DFT results

Calculations on a sheet of Bi2Sb4Se3Te6 [C2/m] (2 layers) with PBE+D3(BJ) yield an EA of 4.4 eV.